WMoS4, sheet, -0.5% biaxial strain in its plane; PBE0@PBE; electron affinity χ: 3.38 eV
BiNbS2Se2, sheet, +4.5% biaxial strain in its plane; DFT-PBEsol (remark: doubtful); electron affinity χ: 5.06 eV
stannous selenide, sheet, +4.5% biaxial strain in its plane; DFT (r2SCAN) (remark: doubtful: it relaxed to a cell whose proportions differ from the given one's by over 8%); electron affinity χ: 3.39 eV
ZrTiSnS6, sheet; DFT-PBE; electron affinity χ: 5.55 eV
SnMgO2, sheet; HSE06@PBE (remark: doubtful); electron affinity χ: 1.13 eV
magnesium diiodide, sheet; DFT-PBE; electron affinity χ: 2.82 eV
CdBr2, sheet, on the lattice of HgBr2; DFT-PBEsol; electron affinity χ: 4.05 eV
Ga4TeSeS2, sheet; DFT (r2SCAN) (remark: doubtful); electron affinity χ: 3.63 eV
PbPSe3, sheet, on the lattice of PbPTe3; DFT (r2SCAN) (remark: doubtful); electron affinity χ: 4.70 eV
SnSSe, sheet; DFT-PBE (remark: doubtful); electron affinity χ: 5.39 eV
HfSn3Se6S2, sheet; DFT-PBEsol; electron affinity χ: 5.82 eV
V2MoO8, sheet, +1% uniaxial strain along a shortest lattice vector, other dimensions held; DFT (r2SCAN) (remark: doubtful); electron affinity χ: 7.15 eV